Simulation summary

Within CCSD(T)//ωB97X-D3(BJ), gaseous SiHBr (name: bromosilylene) (remark: not checked against measurements) is found to have a vertical electron affinity of 1.09 eV, an adiabatic electron affinity of 1.29 eV and an anion vertical detachment energy of 1.42 eV.
Ga-vacancy defect near the interface of a pseudomorphically strained Al0.5Ga0.5N epilayer on GaN(0001) (6.0 Å into the Al0.5Ga0.5N from interface 2, the N face, (000-1), of GaN against Al0.5Ga0.5N, at a site bonded to 4 N) was studied in HISS (remark: one site in one model; the defect moves or rebonds away from this site; includes a wider rearrangement of the stack; not converged with the cell's size; the same calculation in HSE06 missed its lab check), where its transition level above valence band of GaN (+4/+3) equals 0.25 eV.